Computed values

Within DFT (PBE), Ta$_{2}$SnGeO$_{8}$ in I$\bar{4}$ is found to have a formation energy per atom of -2.1 eV/atom.
Mn4Fe8Co3Ni in I4mm was studied in r2SCAN meta-GGA, where its formation energy per atom equals -0.1 eV/atom.
Within PBE+D3(BJ), the indium gallium selenide In$_{3}$GaSe$_{4}$ in Cm is found to have a formation energy per atom of -0.5 eV/atom.
intermetallic HfCoGa in P$\bar{6}$2m was studied in DFT (PBEsol), where its formation energy per atom equals -0.6 eV/atom.
intermetallic Ag$_{2}$Al$_{5}$ in R$\bar{3}$m was studied in PET-MAD-S 1.6 (machine-learned potential), where its formation energy per atom equals 0.0 eV/atom.
Within DFT-LDA, a 2D sheet of zirconium tin sulfide ZrSnS$_{4}$ in C2/m (1 layer) (remark: doubtful: it includes the strain energy of another functional's geometry) is found to have a formation energy per atom of -1.0 eV/atom.
Cs$_{2}$PbCdBrCl$_{5}$ in Pmmm was studied in SevenNet-0 (machine-learned potential), where its formation energy per atom equals -1.5 eV/atom.
Within SevenNet-0 (machine-learned potential), GeSiCSn in Cm is found to have a formation energy per atom of 0.4 eV/atom.
Within DFT (PBEsol), intermetallic Ru$_{2}$NiAl$_{3}$ in Cmmm is found to have a formation energy per atom of -0.7 eV/atom.
Within r2SCAN meta-GGA, a 2D sheet of Al$_{3}$Ga$_{5}$Te$_{2}$Se$_{2}$S$_{4}$ is found to have a formation energy per atom of -0.7 eV/atom.
Within MS2, β-lutetium pyrosilicate (remark: doubtful: it includes the strain energy of another functional's geometry) is found to have a formation energy per atom of -3.4 eV/atom.
Within optB86b-vdW, LiZnPSe$_{4}$ in I$\bar{4}$ (remark: doubtful: it includes the strain energy of another functional's geometry) is found to have a formation energy per atom of -0.5 eV/atom.
Within DFT-LDA, Cd3SeTe2 in Imm2 (remark: doubtful: it includes the strain energy of another functional's geometry) is found to have a formation energy per atom of -0.4 eV/atom.
Within DFT (PBE), cristobalite-type boron arsenate in I$\bar{4}$ is found to have a formation energy per atom of -1.7 eV/atom.
Fe2Co3Ga in P4/mmm was studied in PET-OMat-S (machine-learned potential), where its formation energy per atom equals -0.1 eV/atom.
the yttrium cobalt boride YCo$_{4}$B in P6/mmm was studied in TPSS (remark: doubtful: it includes the strain energy of another functional's geometry), where its formation energy per atom equals -0.3 eV/atom.